Computed values

With HSE06 fit to orders, we obtain for Cu2MnWTe5 (space group P-42_1m, no. 113) (transition: Curie) a Curie temperature T_C in the mean-field approximation (energy-mapping method, HSE06) of 1260 K, a Curie-Weiss temperature from HSE06 energy mapping of -2140 K and a magnon band width W_mag (HSE06 fit to spin configurations) of 130 meV.